Computed values

EuCdSn (P63mc), (10-10) surface, 8.5 Å film | HSE06 hybrid DFT | spin polarization near EF: 35.41 % | largest atomic spin magnetic moment: 7.075 μ_B
WO3 (P63cm), N substituting for O (next to 1 W), 1 in 18 | DFT (PBEsol) | total magnetic moment per cell: 1 μ_B | largest atomic spin magnetic moment: 0.420 μ_B
TaW5Mo2 (I4/mmm, tetragonal), neutral molybdenum-on-tantalum antisite defect (Mo(Ta)), supercell size: 32 atoms | MS-PBEl | N(E) within ~0.4 eV of EF: 0.447 states/eV per atom
In2Al5As5Sb2 (Cm, monoclinic), gallium-on-indium substitution (Ga(In)) (site 2 of 2), 1/6 substitution | HSE06 hybrid DFT (remark: doubtful: it includes the strain energy of another functional's geometry) | energy of substitution: -0.19 eV
Ca2YAg (P4mm, tetragonal) | DFT (PBEsol) | bulk modulus K: 31 GPa
hexagonal GaTe (P63/mmc), Ge substituting for Te, 1 in 16 | DFT-LDA (remark: doubtful: it includes the strain energy of another functional's geometry) | energy of substitution: 1.64 eV
c-Hf3N4, rhodium-on-hafnium substitution (Rh(Hf)), 1/12 substitution | PBEsol+DMFT | largest local d moment surviving at long times in the paramagnet: 0.096 μ_B | max. d-shell μ_inst: 1.248 μ_B
Rb2AgFeF6 (Fm-3m, cubic), mercury-on-silver substitution (Hg(Ag)), 1/4 substitution | r2SCAN meta-GGA (remark: not the ground state; doubtful) | calculated largest gap near EF: 0.331 eV
MgRh2PdB (P4/mmm, tetragonal) | r2SCAN meta-GGA | N(E) within ~0.4 eV of EF: 0.737 states/eV per atom
SrTa4O11 (P6322, hexagonal), lead-on-tantalum substitution (Pb(Ta)) (site 2 of 2), 1/8 substitution | r2SCAN+rVV10 (remark: doubtful: the moment doesn't fit the electron count, so bands are partly filled on this k-mesh) | total magnetic moment per cell: 0.875 μ_B | largest atomic spin magnetic moment: 0.082 μ_B
Co3PtNi2 (P3m1), (11-20) surface, 5.1 Å film | DFT (PBEsol) | N(E) within ~0.2 eV of EF: 1.270 states/eV per atom | spin polarization near EF: -70.63 % | largest atomic spin magnetic moment: 1.980 μ_B
Sc6NbO12 (R-3, rhombohedral), neutral interstitial hydrogen atom (H(i)), 38-atom simulation cell, with respect to the elemental phases | TM (remark: doubtful: it includes the strain energy of another functional's geometry) | defect formation enthalpy ΔHf: -1.89 eV